r2SCAN+rVV10 predicts that an adsorbed Al monomer on compressively strained Mo(110) (1.5%, biaxial) has a distance to the nearest Mo atom (at its lowest site) of 2.55 Å, a height above the clean surface's outermost atom (at its lowest site) of 1.96 Å, a Bader charge (at its lowest site) of 0.60 e and a magnitude of its Hirshfeld spin moment (at its lowest site) of 0.00 μB.